Q: What does DFT-r2SCAN give for the neutral H interstitial (H_i) in Sn3SSe5 [P31m, no. 157] (relative to the pure elements, supercell of 27 atoms) (remark: doubtful: it includes the strain energy of another functional's geometry)?
A: The E_f is 0.63 eV.

Task: estimate the r²SCAN+D3(BJ) result for the (1 0 0) face of In2SbAs [P-4m2, no. 115] (20.4 Å thick film) (remark: doubtful: it includes the strain energy of another functional's geometry).
Answer: E_surf 0.58 J/m²

Task: estimate the PET-MAD-S 1.6 (machine-learned potential) result for Mg2AgAu [Fm-3m].
Answer: G_Hill 29.58 GPa, E_Hill 78.82 GPa, alloy formation enthalpy from the Pm-3m parent compounds MgAg and MgAu -35.11 meV per atom and polycrystalline Poisson's ratio ν (Hill average) 0.333

Task: estimate the DFT-PBEsol result for the (0 0 1) face of Ti3CN2 [Immm, no. 71] (9.0 Å thick film).
Answer: work function Φ 3.08 eV

Q: What does DFT-r2SCAN give for In substituting for Zn (In_Zn) (site 6 of 6) in Zn3S2Se [P3m1, no. 156] (1-in-18 replacement)?
A: The cell length a is 3.886 Å, the c is 19.34 Å, the ⟨d⟩ from the doped site to its 4 NNs is 2.666 Å and the atomic volume change ΔΩ/Ω0 is 2.359 %.

Q: What does DFT-PBEsol give for the (1 0 1) face of cobalt distannide (CoSn2) [I4/mcm, no. 140] (8.2 Å thick film)?
A: The DOS within ~0.2 eV of EF is 0.693 states/eV per atom.

Task: estimate the DFT-PBEsol result for Ba2SrPbO [P4/mmm, no. 123].
Answer: cell volume per atom 30.7 A^3/atom

Task: estimate the rVV10 result for Ga substituting for Sn (Ga_Sn) in SnPtSe4 [P-3m1, no. 164] (1-in-4 replacement).
Answer: substitutional energy -0.04 eV

Q: What does DFT-PBEsol give for Sb substituting for Sn in SnCSi6 [R3m] (1 in 4)?
A: The substitutional energy is 0.19 eV.

Task: estimate the r²SCAN+D3(BJ) result for rhombohedral antimony(III) telluride [R-3m, no. 166].
Answer: effective mass of electrons 0.11 m₀

Q: What does DFT-PBEsol give for Be substituting for B (Be_B) in calcite-type gallium borate (1-in-8 replacement)?
A: The total magnetization of the cell is 1 Bohr magnetons and the largest single-site spin moment (m_max) is 0.127 Bohr magnetons.

Q: What does rev-vdW-DF2 give for a sheet of SiH [P-3m1, no. 164] (1 ML)?
A: The cleavage energy is 0.18 J/m².